Task: estimate the HSE06 on r²SCAN geometries result for an O atom (bonded to 2 In and 2 Zn; 2.89 Å from the defect) at an O vacancy (charge 0; the missing O was bonded to 2 In, 1 Ga and 1 Zn; nearest metals Zn at 1.8 Å, Ga at 1.9 Å, In at 2.6 Å, In at 2.6 Å and Ga at 3.3 Å) in underdense amorphous InGaZnO4 of density 4.75 g/cm³ (remark: such values missed their lab check; a learned potential made the glass).
Answer: oxygen-17 quadrupolar coupling C_Q -2.75 MHz

Task: estimate the r²SCAN+rVV10 result for HF adsorbed on graphite(0001) (non-dissociative adsorption, θ = 0.77 nm⁻²) (remark: not checked against measurements).
Answer: binding energy to the surface (negative if bound) -0.15 eV

Q: What does DLPNO-CCSD(T)/CBS//B3LYP-D4 plus ωB97M-V/SMD solvation give for the aqueous reaction H3PO4 + In(OH)2(OInF(OH)(H2O))(H2O) → P(O)(OH)2(OInF(OH)(H2O)) + In(OH)3(H2O) (undissociated molecules at 1 mol/L in pure water, no explicit solvent) (remark: checked against only a few measurements)?
A: The Gibbs free energy of reaction at 25 °C is -9.0 kJ mol⁻¹.

Task: estimate the r²SCAN+rVV10 result for cation-deficient wurtzite Zn0.67Mg0.33O with 2.08% of cation sites vacant to compensate Zr on 2.08% of cation sites (σ = 0, single SQS configuration, Zn30Mg16ZrO48).
Answer: volume per cation 23.47 Å3, c/a 1.554 and ū (cell-averaged internal parameter) 0.3987

Q: What does r²SCAN ΔSCF on r²SCAN+rVV10 geometries give for a surface Hf atom (bonded to 6 O, and to O of the adsorbate; 1.8 Å below the adsorbate-free surface's top heavy atom) beside intact adsorbed CF3COOH on hydroxylated monoclinic HfO2(-111), with 2.3 terminal OH and 2.3 bridging OH per nm² (coverage 0.76 per nm²) (remark: its lab check passed, but had no case like this; its calibration, in a metal, may not carry over; at best metastable, as a reacted form is lower; a bond of the surface opens; less sure for a transition metal in a compound)?
A: The EB(Hf 4f7/2) (adsorbate-free surface E_vac = 0, calibrated to one experimental line) is 21.52 eV.

Task: estimate the transition-state theory with Eckart tunneling on CCSD(T)//ωB97X-D3(BJ) result for the protolytic elimination of H2 from AlH(CH3)2 + CH3OH to form Al(CH3O)(CH3)2 in the gas phase (remark: the same calculation in ωB97M-V missed its lab check on rates; overstated, as the saddle lies below the reactants).
Answer: log10 of the high-pressure-limit rate constant (cm³ molecule⁻¹ s⁻¹) at 100 °C -10.4, log10 of the high-pressure-limit rate constant (cm³ molecule⁻¹ s⁻¹) at 200 °C -11.2, log10 of the high-pressure-limit rate constant (cm³ molecule⁻¹ s⁻¹) at 300 °C -11.6 and log10 of the high-pressure-limit rate constant (cm³ molecule⁻¹ s⁻¹) at 400 °C -11.9

Q: What does BEEF-vdW on rescaled rev-vdW-DF2 geometries give for subsurface interstitial O under the Cu(111) surface (2.0 O atoms/nm², most stable site 2.15 to 4.3 Å deep) (remark: the same calculation in rev-vdW-DF2 missed its lab check on pure metals)?
A: The O incorporation energy referenced to gaseous H2O minus H2 (negative means exothermic) is 2.38 eV and the relative energy (on-surface oxygen taken as zero) is 1.59 eV.

Task: estimate the r2SCAN result for tetragonal MoSi2 (space group #139) (C11b crystal, pulled along [001], hydrostatic confining pressure held at 8 GPa, other stresses relaxed, stress and strain exclude the hydrostatic preload).
Answer: frequency of the softest non-translational phonon mode in a small supercell under 10% tensile strain (negative values denote imaginary modes) 0.62 THz

Q: What does r²SCAN+rVV10 give for 4H-SiC(0001), with one H on each top Si atom, after replacing 1.0 H per nm² by F (0.98 nm² surface cell) (remark: on the hexagonally stacked one of this polytype's two terraces)?
A: The back bonds broken per computational cell is 0.0.

Q: What does r²SCAN+rVV10 give for aluminum-doped Hf0.5Zr0.5O2, monoclinic P21/c polymorph, 6.25% cation-site substitution, 1.56% of O sites vacant as compensation (epitaxial constraint: polar phase (001), biaxial strain +2%, orientation of lowest energy for this phase, 1 SQS, Hf15Zr15Al2O63)?
A: The Z*(Al), mean is 3.33 e, the Z*(Hf), mean is 5.11 e, the Z*(Zr), mean is 5.20 e and the Z*(O), mean is -2.56 e.

Task: estimate the r²SCAN+rVV10 result for N(S) in molybdenite (MoS2) (space group #194).
Answer: net atomic charge of N from Bader analysis, defect charge state 0 -1.13 e and net atomic charge of N from Bader analysis, defect charge state -1 -1.17 e

Q: What does scalar-relativistic Hartree-Fock give for an isolated pair of neutral O and P atoms (lowest electronic state found, head-on collision, by centre-of-mass energy) (remark: not checked against measurements)?
A: The minimum approach distance at an energy of 1000 eV is 0.3249 Å and the minimum approach distance at an energy of 3000 eV is 0.1943 Å.

Task: estimate the rev-vdW-DF2 result for CHOH on Ni(111).
Answer: Bader net charge Q_ads -0.23 e, work-function difference between the surface with and without the adsorbate, one adsorbate per 0.85 nm² -0.22 eV and highest harmonic vibrational frequency of the adsorbate 3499 cm-1

Q: What does r²SCAN+rVV10 on rev-vdW-DF2 geometries give for one Ga atom on free-standing monolayer 1H-TaS2 with two S vacancies, one in each face and as close as they can be (remark: this method missed its lab check; noisy, as this method makes the sheet falsely magnetic)?
A: The binding energy at the most stable site, relative to the free atom (positive = bound) is 3.04 eV, the saddle-point energy for permeation relative to the free atom is -2.14 eV, the ΔE_min (ref. adatom on pristine sheet) is 0.02 eV and the transition-state energy of through-layer migration, adatom on the pristine layer as reference is 0.93 eV.

Q: What does scalar-relativistic ωB97M-V give for an isolated Si⁰–Te⁰ atom pair (lowest state found, referenced to the free atoms) (remark: not checked against measurements)?
A: The interatomic potential energy U(r) at r = 2 Å is -3.588 eV.

Q: What does rev-vdW-DF2 give for Al-for-Hf substitution in a freestanding 1T-phase HfS2 monolayer (remark: depends on the cell's size; a carrier spreads over the cell; one charge is never the lowest in HSE06 (negative U); such values missed their lab check)?
A: The ε(+/0) − Ev is -0.47 eV, the Ec − ε(+/0) is 1.69 eV, the absolute (+1/0) transition level (vacuum level = 0) is -6.99 eV, the ε(0/-) − Ev is 0.22 eV, the Ec − ε(0/-) is 1.00 eV and the absolute (0/-1) transition level (vacuum level = 0) is -6.30 eV.

Q: What does transition-state theory on ωB97M-V//r²SCAN+rVV10 give for the reaction SiCl2(g) + Cl* → SiCl3* (insertion in a surface bond) at a surface Si atom on Cl/Si(001)-(2×1) (2.36 nm² surface cell) (remark: not checked against measurements)?
A: The common logarithm of the rate constant in s⁻¹ for the adsorbed reactant to cross the barrier at 800 °C is 9.0.

Q: What does PBEsol (partly with r²SCAN force constants) + T-matrix and Boltzmann transport give for Zr on Ga's site in zinc-blende GaAs (space group F-43m) (charge +1, no free-carrier scattering, 1e20 defects/cm³) (remark: the same calculation in r2SCAN missed its lab check on dopants that give free carriers; the defect's scattering is probably a little low; from a small supercell, whose images affect the defect strongly)?
A: The average inverse relaxation time for phonon-defect scattering at 0.5 THz is 0.16 ns⁻¹, the average inverse relaxation time for phonon-defect scattering at 1 THz is 4.0 ns⁻¹, the average inverse relaxation time for phonon-defect scattering at 1.5 THz is 68 ns⁻¹, the average inverse relaxation time for phonon-defect scattering at 2 THz is 97 ns⁻¹, the average inverse relaxation time for phonon-defect scattering at 3 THz is 45 ns⁻¹ and the average inverse relaxation time for phonon-defect scattering at 4 THz is 10 ns⁻¹.

Task: estimate the DD-PBE0 on HSE06 geometries result for the Al(Si)-Cu(i) associate in α-quartz SiO2 (space group #154) (charge -1, spin 1/2, about C2 symmetry, nucleus: Cu with 2 O at 2.07 Å and 1 Si at 2.30 Å, part of the defect and with the most spin) (remark: this charge is never the stable one).
Answer: Voronoi spin population of the atom 0.321 electrons

Task: estimate the HSE06 (relaxed in HSE06) result for O_i defect in amorphous Ga-Zn oxide, cation ratio Ga:Zn = 2:1 (at a site where it rests at charge 0 as a peroxide ion, with O bonded to Ga at 1.89 Å, Zn at 2.10 Å, and O bonded to Ga at 1.95 Å, Zn at 2.16 Å, Zn at 2.22 Å, Fermi level at the conduction band minimum, against ½O2) (remark: a learned potential made the glass; not checked against measurements, and a related check on crystals missed; one site in one model).
Answer: defect formation energy, q = -1 -0.23 eV

Q: What does r²SCAN+rVV10 give for one triplet O2 molecule in amorphous SiOCN with 11% H (modelled as Si40O40N18C10H14) (at one cell's lowest site, centred 2.92 Å from the nearest atom of the undisturbed glass, closest contact O to H 2.56 Å, at rest) (remark: the glass is a bond-switching model; the search can miss sites where the gas takes an electron or reacts)?
A: The net charge of the molecule from Bader analysis is -0.02 e, the molecular spin population as a fraction of that of the isolated molecule is 0.99, the bond length of the molecule is 1.225 Å, the maximum atomic displacement of the glass is 0.02 Å and the glass-network distortion energy ΔE_dist is 0.00 eV.

Task: estimate the r²SCAN-D4/SMD//B3LYP-D4 with no outer waters and a literature proton hydration energy result for the formation of [Ge(HO2)(OH)5]²⁻ and H⁺ from [Ge(HO2)(OH)4]⁻ and H2O in water (ligand, in any protonation state: peroxide) (remark: the same calculation in ωB97M-V/SMD missed its lab check; the method's mean absolute error on like measurements is 4.0 log units).
Answer: acid ionization constant (pK_a) at 25 °C 17.7

Q: What does HISS give for H_i in the interfacial region of Si4O5N2 on Si(001) (2.5 Å on the Si side of interface 2, coordinated by 2 Si at charge +1 and by 1 Si at charge -1) (remark: one site in one model; a metastable level in HSE06; its depth differs with its charge; the same calculation in HSE06 missed its lab check)?
A: The thermodynamic transition level ε(+1/0) relative to the Si valence band maximum is 1.03 eV and the thermodynamic transition level ε(0/-1) relative to the Si valence band maximum is 0.95 eV.

Q: What does HSE06 (partly with r²SCAN force constants) + T-matrix and Boltzmann transport give for interstitial O in AlSb (space group F-43m) (charge -2, no free-carrier scattering, 1e20 defects/cm³) (remark: the same calculation in r2SCAN missed its lab check on dopants that give free carriers; the defect's scattering is probably a little low)?
A: The phonon thermal conductivity at 200 K is 26.1 W/m·K, the phonon thermal conductivity at 400 K is 16.2 W/m·K and the phonon thermal conductivity at 600 K is 12.2 W/m·K.